{"formula": "InGaZnO4 with an amorphous structure", "case": "Ga atom (bonded to 4 O; 3.73 Å from the defect) at an O vacancy holding one H (charge +1; as H on metal; the missing O was bonded to 2 In, 1 Ga and 1 Zn; nearest metals Ga at 1.7 Å, In at 2.4 Å, Zn at 2.6 Å, In at 2.8 Å and Zn at 3.2 Å)", "xc": "r2SCAN", "remark": "such values missed their lab check; a learned potential made the glass", "quadrupole coupling C_Q of ⁷¹Ga [MHz]": 23.5, "field-gradient asymmetry η": 0.33}